First-principles data

Q: What does r2SCAN+U give for MgFe2Mo2O8Cl2 (C2/m)?
A: The hole effective mass along a is 4.0 m_e, the hole eff. mass (b direction) is 5.6 m_e and the hole eff. mass (c direction) is 50 m_e.

Q: What does r2SCAN+rVV10 shifted to the HSE06 gap give for Tl2Sn(BO3)2 (R-3m)?
A: The index of refraction at 589 nm for light polarized perpendicular to the c-axis is 2.07 and the n_c(589 nm) is 1.96.

Task: estimate the r2SCAN + spin-orbit coupling result for intermetallic TiVBi (I4/mmm).
Answer: magnetic anisotropy constant K 1.34 MJ/m³ and magnetic anisotropy ΔE 0.54 meV per magnetic atom

Q: What does r²SCAN give for Ni2PdGe2 (Immm)?
A: The ε″ (interband, 0.5 eV) is 57, the ε″ (interband, 0.75 eV) is 34, the ε″ (interband, 1 eV) is 22, the ε″ (interband, 1.25 eV) is 19, the ε″ (interband, 1.5 eV) is 18 and the ε″ (interband, 2 eV) is 16.

Task: estimate the r²SCAN result for intermetallic ZrIrPt₂ (P4/mmm).
Answer: ε″ (interband, 0.5 eV) 17, ε″ (interband, 0.75 eV) 26, ε″ (interband, 1 eV) 24, ε″ (interband, 1.25 eV) 26, ε″ (interband, 1.5 eV) 25 and ε″ (interband, 2 eV) 21

Q: What does r2SCAN+U+rVV10 give for C₁₀H₂₀MnO₁₂ (P1̄)?
A: The EFG tensor eigenvalue V_zz for Mn is 2.57 ×10²¹ V/m², the quadrupole asymmetry parameter for manganese is 0.47, the Mn quadrupolar coupling constant C_Q (absolute value) is 20.5 MHz and the highest ν_NQR(Mn) is 5.91 MHz.

Task: estimate the r²SCAN result for intermetallic TaRu₃Ga₂ (P4/mmm).
Answer: formation energy from the elements -0.5 eV atom⁻¹

Task: estimate the r²SCAN result for Zr₂ON₂ (P1).
Answer: electron DOS mass m_de 0.73 m_e, N_C (300 K) 1.6e+19 per cm³, energy separation between the two lowest conduction bands 0.56 eV, m_h 1.7 m_e, DOS effective mass m*_DOS (holes) 2.9 m_e and hole effective density of states (Nv) at room temperature 1.2e+20 per cm³